MnFeO3 (space group #146) by SevenNet-0 (machine-learned potential) (remark: without LO-TO splitting) => maximum zone-center phonon frequency (no LO-TO splitting) 469 cm-1
CdSn3Se4 (space group #123) by r2SCAN (remark: without LO-TO splitting) => maximum zone-center phonon frequency (no LO-TO splitting) 148 cm-1
ordered In0.125Ga0.875Se0.75S0.25 (space group #156), +2% uniaxial strain along [11-20], other dimensions held by rVV10 (remark: without LO-TO splitting) => maximum zone-center phonon frequency (no LO-TO splitting) 296 cm-1
ordered Si0.5Ge0.125Sn0.375 (space group #3) by PET-OMat-S (machine-learned potential) (remark: without LO-TO splitting) => maximum zone-center phonon frequency (no LO-TO splitting) 405 cm-1
ScZr4In (space group #65) by PET-MAD-S 1.6 (machine-learned potential) (remark: without LO-TO splitting) => maximum zone-center phonon frequency (no LO-TO splitting) 193 cm-1
AlB4P4Sb (space group #82) by r2SCAN (remark: without LO-TO splitting) => maximum zone-center phonon frequency (no LO-TO splitting) 727 cm-1
HgZn3SeTe3 (space group Pmm2), +3.38% shear strain between [100] and [010] by HSE06 (remark: without LO-TO splitting) => maximum zone-center phonon frequency (no LO-TO splitting) 191 cm-1
Mg3Ga2O6 (space group #160) by r2SCAN (remark: without LO-TO splitting) => maximum zone-center phonon frequency (no LO-TO splitting) 706 cm-1
Ca2PCl (space group #166) by LDA (remark: without LO-TO splitting) => maximum zone-center phonon frequency (no LO-TO splitting) 284 cm-1
SrMgAl2Ge2 (space group #164) by PET-OMAD-S (machine-learned potential) (remark: without LO-TO splitting) => maximum zone-center phonon frequency (no LO-TO splitting) 279 cm-1
titania-II, +2.4% uniaxial strain along [010] by r2SCAN (remark: without LO-TO splitting) => maximum zone-center phonon frequency (no LO-TO splitting) 818 cm-1; vs lab value: unstrained TiO2 (rutile, P42/mnm): highest zone-centre phonon 24.78 THz (B2g mode, Raman scattering)
HfSn3Zr4N2 (space group Fmmm), on the lattice of HfTi3Zr4N2 by PBEsol (remark: without LO-TO splitting) => maximum zone-center phonon frequency (no LO-TO splitting) 675 cm-1
LiMn3S4F2 (space group #164), +2% uniaxial strain along [11-20] by rVV10 (remark: without LO-TO splitting) => maximum zone-center phonon frequency (no LO-TO splitting) 344 cm-1
Ba2AlTaO6 (space group Fm-3m) by r2SCAN (remark: without LO-TO splitting) => maximum zone-center phonon frequency (no LO-TO splitting) 782 cm-1
Mo5PtAl2 (space group #115) by PBEsol (remark: without LO-TO splitting) => maximum zone-center phonon frequency (no LO-TO splitting) 363 cm-1
GeSi9C2 (space group Pmm2) by HSE06 (remark: without LO-TO splitting) => maximum zone-center phonon frequency (no LO-TO splitting) 656 cm-1
AlRhF6 (space group #148), +3% uniaxial strain along [1-100] by PBEsol (remark: without LO-TO splitting) => maximum zone-center phonon frequency (no LO-TO splitting) 647 cm-1
MgWS4 (space group #15) by r²SCAN+rVV10 (remark: without LO-TO splitting) => maximum zone-center phonon frequency (no LO-TO splitting) 485 cm-1
PdGaAl (space group #216) by PBEsol (remark: without LO-TO splitting) => maximum zone-center phonon frequency (no LO-TO splitting) 253 cm-1
MnPtCu2 (space group #139), +1.5% uniaxial strain along [110] by PET-OMat-S (machine-learned potential) (remark: without LO-TO splitting) => maximum zone-center phonon frequency (no LO-TO splitting) 227 cm-1
ordered Ga0.25Al0.75Sb0.25As0.75 (space group #156) by PET-OMAD-S (machine-learned potential) (remark: without LO-TO splitting) => maximum zone-center phonon frequency (no LO-TO splitting) 353 cm-1
Ga4AlP4As (space group Imm2), +1.6% biaxial strain in the (010) plane, other dimensions held by r2SCAN (remark: without LO-TO splitting) => maximum zone-center phonon frequency (no LO-TO splitting) 443 cm-1
Hf3SiO8 (space group #215) by PET-OMAD-S (machine-learned potential) (remark: without LO-TO splitting) => maximum zone-center phonon frequency (no LO-TO splitting) 813 cm-1
Ga2AsSb (space group Cm), -3% uniaxial strain along [100] by PET-OMat-S (machine-learned potential) (remark: without LO-TO splitting) => maximum zone-center phonon frequency (no LO-TO splitting) 253 cm-1
Ni4W (space group #87) by r2SCAN (remark: without LO-TO splitting) => maximum zone-center phonon frequency (no LO-TO splitting) 271 cm-1
WSn3S3Se5 (space group #156) by r²SCAN+rVV10 (remark: without LO-TO splitting) => maximum zone-center phonon frequency (no LO-TO splitting) 341 cm-1
Zr2CoNi (space group #11), at 4 GPa by EAM (force field) (remark: doubtful: it relaxed to a cell whose proportions differ from the given one's by over 8%; without LO-TO splitting) => maximum zone-center phonon frequency (no LO-TO splitting) 293 cm-1
InGaZnO4 (IGZO) (space group #160), +0.75% uniaxial strain along [1-100] by r2SCAN (remark: without LO-TO splitting) => maximum zone-center phonon frequency (no LO-TO splitting) 648 cm-1
MgHg3ZnTe5 (space group R3m), at 6 GPa by PBEsol (remark: without LO-TO splitting) => maximum zone-center phonon frequency (no LO-TO splitting) 309 cm-1
Si2CN4 (space group #41), +2.4% uniaxial strain along [100] by HSE06 (remark: without LO-TO splitting) => maximum zone-center phonon frequency (no LO-TO splitting) 2356 cm-1
Ti2N2S (space group I4/mmm) by r2SCAN (remark: without LO-TO splitting) => maximum zone-center phonon frequency (no LO-TO splitting) 655 cm-1
Pt2Ag3 (space group Immm) by SevenNet-l3i5 (machine-learned potential) (remark: without LO-TO splitting) => maximum zone-center phonon frequency (no LO-TO splitting) 160 cm-1